Calculated properties

When PdPtCuIn in Pmmm, orthorhombic is calculated with DFT-r2SCAN, the abs. cross section per particle volume (small sphere in water, 400–700 nm) is 19 μm²/μm³ and the abs. cross section per particle volume (small sphere in water, 700–1350 nm) is 4.6 μm²/μm³.
We ran DFT-r2SCAN on Mn₂InC in P6₃/mmc, hexagonal and found that its abs. cross section per particle volume (small sphere in water, 400–700 nm) is 12 μm²/μm³ and its abs. cross section per particle volume (small sphere in water, 700–1350 nm) is 3.9 μm²/μm³.
When Sc₄Pt₂Cu in R-3m, rhombohedral is calculated with DFT-r2SCAN, the abs. cross section per particle volume (small sphere in water, 400–700 nm) is 24 μm²/μm³ and the abs. cross section per particle volume (small sphere in water, 700–1350 nm) is 7.2 μm²/μm³.
We ran DFT-r2SCAN on CaCuSi in I4₁md, tetragonal and found that its abs. cross section per particle volume (small sphere in water, 400–700 nm) is 29 μm²/μm³ and its abs. cross section per particle volume (small sphere in water, 700–1350 nm) is 8.6 μm²/μm³.
We ran DFT-r2SCAN on Ti2Zn5Ge in Pbam and found that its abs. cross section per particle volume (small sphere in water, 400–700 nm) is 14 μm²/μm³ and its abs. cross section per particle volume (small sphere in water, 700–1350 nm) is 6.2 μm²/μm³.
When Mg₆Rh in Cmcm, orthorhombic is calculated with DFT-r2SCAN, the abs. cross section per particle volume (small sphere in water, 400–700 nm) is 15 μm²/μm³ and the abs. cross section per particle volume (small sphere in water, 700–1350 nm) is 3.3 μm²/μm³.
When La₂Mg₁₅Ag₂ in R-3m, rhombohedral is calculated with DFT-r2SCAN, the abs. cross section per particle volume (small sphere in water, 400–700 nm) is 15 μm²/μm³ and the abs. cross section per particle volume (small sphere in water, 700–1350 nm) is 3.9 μm²/μm³.
When LuNi4Cd in F-43m is calculated with DFT-r2SCAN, the abs. cross section per particle volume (small sphere in water, 400–700 nm) is 22 μm²/μm³ and the abs. cross section per particle volume (small sphere in water, 700–1350 nm) is 4.0 μm²/μm³.